Computed values

## tetragonal CuCr2O4 (I41/amd, no. 141), temperature: 300, mass of: Cu, mass: 16.0
Boltzmann equation in r2SCAN+U, with Cu's mass set to 16 results
mean width of the phonons, as a share of their frequency, at 300 K by the Boltzmann equation in r2SCAN+U, with one element's mass changed: 3.00 %
share of the lattice thermal conductivity that is tunnelling between modes at 300 K by the Boltzmann equation in r2SCAN+U, with one element's mass changed: 5.35 %
share of the heat-carrying phonons' scattering that is by four-phonon collisions at 300 K by the Boltzmann equation in r2SCAN+U, with one element's mass changed: 9.7 %
free path beyond which half of the heat is carried at 300 K by the Boltzmann equation in r2SCAN+U, with one element's mass changed: 67.9 nm

## 9R-BaMnO3 (R-3m), temperature: 300, mass of: Ba, mass: 55.0
Boltzmann equation in r2SCAN+U, with Ba's mass set to 55 results
mean width of the phonons, as a share of their frequency, at 300 K by the Boltzmann equation in r2SCAN+U, with one element's mass changed: 1.31 %
share of the lattice thermal conductivity that is tunnelling between modes at 300 K by the Boltzmann equation in r2SCAN+U, with one element's mass changed: 4.66 %
share of the heat-carrying phonons' scattering that is by four-phonon collisions at 300 K by the Boltzmann equation in r2SCAN+U, with one element's mass changed: 6.3 %
free path beyond which half of the heat is carried at 300 K by the Boltzmann equation in r2SCAN+U, with one element's mass changed: 30.7 nm

## NiTeO3 (Pnma, no. 62), temperature: 300, grain: 20, mass of: Te, mass: 72.6
Boltzmann equation in r2SCAN+U, with Te's mass set to 72.6 results
mean width of the phonons, as a share of their frequency, at 300 K by the Boltzmann equation in r2SCAN+U, with one element's mass changed: 2.41 %
share of the lattice thermal conductivity that is tunnelling between modes at 300 K by the Boltzmann equation in r2SCAN+U, with one element's mass changed: 9.82 %
share of the heat-carrying phonons' scattering that is by four-phonon collisions at 300 K by the Boltzmann equation in r2SCAN+U, with one element's mass changed: 5.0 %
free path beyond which half of the heat is carried at 300 K by the Boltzmann equation in r2SCAN+U, with one element's mass changed: 21.6 nm

## CaV2(PO4)2F2 (C2, no. 5), temperature: 300, mass of: Ca, mass: 24.3
Boltzmann equation in r2SCAN+U, with Ca's mass set to 24.3 results
mean width of the phonons, as a share of their frequency, at 300 K by the Boltzmann equation in r2SCAN+U, with one element's mass changed: 8.35 %

## K2NiO2 (I4/mmm, no. 139), temperature: 300, grain: 20, mass of: O, mass: 39.0
Boltzmann equation in r2SCAN+U, with O's mass set to 39 results
mean width of the phonons, as a share of their frequency, at 300 K by the Boltzmann equation in r2SCAN+U, with one element's mass changed: 3.03 %
share of the lattice thermal conductivity that is tunnelling between modes at 300 K by the Boltzmann equation in r2SCAN+U, with one element's mass changed: 5.64 %
share of the heat-carrying phonons' scattering that is by four-phonon collisions at 300 K by the Boltzmann equation in r2SCAN+U, with one element's mass changed: 23.0 %
free path beyond which half of the heat is carried at 300 K by the Boltzmann equation in r2SCAN+U, with one element's mass changed: 10.6 nm

## CrVO4-type VPO4 (Cmcm), temperature: 300, mass of: V, mass: 300.0
Boltzmann equation in r2SCAN+U, with V's mass set to 300 results
mean width of the phonons, as a share of their frequency, at 300 K by the Boltzmann equation in r2SCAN+U, with one element's mass changed: 1.08 %
share of the lattice thermal conductivity that is tunnelling between modes at 300 K by the Boltzmann equation in r2SCAN+U, with one element's mass changed: 0.75 %
share of the heat-carrying phonons' scattering that is by four-phonon collisions at 300 K by the Boltzmann equation in r2SCAN+U, with one element's mass changed: 4.6 %
free path beyond which half of the heat is carried at 300 K by the Boltzmann equation in r2SCAN+U, with one element's mass changed: 170.2 nm

## Ga4V2O9 (P-3c1, no. 165), temperature: 300, mass of: V, mass: 69.7
Boltzmann equation in r2SCAN+U, with V's mass set to 69.7 results
mean width of the phonons, as a share of their frequency, at 300 K by the Boltzmann equation in r2SCAN+U, with one element's mass changed: 2.97 %
share of the lattice thermal conductivity that is tunnelling between modes at 300 K by the Boltzmann equation in r2SCAN+U, with one element's mass changed: 16.81 %
share of the heat-carrying phonons' scattering that is by four-phonon collisions at 300 K by the Boltzmann equation in r2SCAN+U, with one element's mass changed: 4.8 %
free path beyond which half of the heat is carried at 300 K by the Boltzmann equation in r2SCAN+U, with one element's mass changed: 22.2 nm

## BaSrNiWO6 (F-43m), temperature: 300, mass of: O, mass: 4.0
Boltzmann equation in r2SCAN+U, with O's mass set to 4 results
mean width of the phonons, as a share of their frequency, at 300 K by the Boltzmann equation in r2SCAN+U, with one element's mass changed: 4.04 %
share of the lattice thermal conductivity that is tunnelling between modes at 300 K by the Boltzmann equation in r2SCAN+U, with one element's mass changed: 10.28 %
share of the heat-carrying phonons' scattering that is by four-phonon collisions at 300 K by the Boltzmann equation in r2SCAN+U, with one element's mass changed: 22.5 %
free path beyond which half of the heat is carried at 300 K by the Boltzmann equation in r2SCAN+U, with one element's mass changed: 8.9 nm

## spinel Ni2GeO4, temperature: 300, mass of: Ge, mass: 28.1
Boltzmann equation in r2SCAN+U, with Ge's mass set to 28.1 results
mean width of the phonons, as a share of their frequency, at 300 K by the Boltzmann equation in r2SCAN+U, with one element's mass changed: 0.90 %
share of the lattice thermal conductivity that is tunnelling between modes at 300 K by the Boltzmann equation in r2SCAN+U, with one element's mass changed: 1.00 %
share of the heat-carrying phonons' scattering that is by four-phonon collisions at 300 K by the Boltzmann equation in r2SCAN+U, with one element's mass changed: 3.0 %
free path beyond which half of the heat is carried at 300 K by the Boltzmann equation in r2SCAN+U, with one element's mass changed: 189.7 nm

## CoAs2O6 (P-31m, no. 162), temperature: 300, grain: 50, mass of: As, mass: 50.9
Boltzmann equation in r2SCAN+U, with As's mass set to 50.9 results
mean width of the phonons, as a share of their frequency, at 300 K by the Boltzmann equation in r2SCAN+U, with one element's mass changed: 0.82 %
share of the lattice thermal conductivity that is tunnelling between modes at 300 K by the Boltzmann equation in r2SCAN+U, with one element's mass changed: 1.74 %
share of the heat-carrying phonons' scattering that is by four-phonon collisions at 300 K by the Boltzmann equation in r2SCAN+U, with one element's mass changed: 5.0 %
free path beyond which half of the heat is carried at 300 K by the Boltzmann equation in r2SCAN+U, with one element's mass changed: 35.7 nm

## ZnV4(PO4)6 (P-1, no. 2), temperature: 300, mass of: Zn, mass: 7.0
Boltzmann equation in r2SCAN+U, with Zn's mass set to 7 results
mean width of the phonons, as a share of their frequency, at 300 K by the Boltzmann equation in r2SCAN+U, with one element's mass changed: 6.79 %
share of the lattice thermal conductivity that is tunnelling between modes at 300 K by the Boltzmann equation in r2SCAN+U, with one element's mass changed: 37.31 %
share of the heat-carrying phonons' scattering that is by four-phonon collisions at 300 K by the Boltzmann equation in r2SCAN+U, with one element's mass changed: 39.9 %
free path beyond which half of the heat is carried at 300 K by the Boltzmann equation in r2SCAN+U, with one element's mass changed: 5.5 nm